Calculated properties

- Cu2O(100) with 5.6 bridging OH per nm² (a model of copper's native oxide) versus amorphous SiO2 with 4.1 OH per nm², initial uptake of (benzene)(1,3-cyclohexadiene)ruthenium with no inhibitor, precursor at 10 Pa: transition-state theory on r2SCAN+rVV10 (no better than guessing on published processes) (remark: this method missed its lab check on sticking probabilities; first steps on ideal surfaces, not a film's selectivity; one patch of a glass that a learned potential made; the limits are for a further step that takes 1 s or no time; the slab has a lower form; this approach missed its lab check on selectivity; uptake on SiO2 may be too low; uptake on oxidised Cu is rough) lower limit of log10(uptake rate on oxidized Cu / uptake rate on SiO2) at 150 °C -9.3, lower limit of log10(uptake rate on oxidized Cu / uptake rate on SiO2) at 250 °C -7.4, lower limit of log10(uptake rate on oxidized Cu / uptake rate on SiO2) at 350 °C -6.0, upper limit of log10 of the uptake rate on oxidized Cu over that on SiO2 at 150 °C -6.7, upper limit of log10 of the uptake rate on oxidized Cu over that on SiO2 at 250 °C -2.6, upper limit of log10 of the uptake rate on oxidized Cu over that on SiO2 at 350 °C 0.3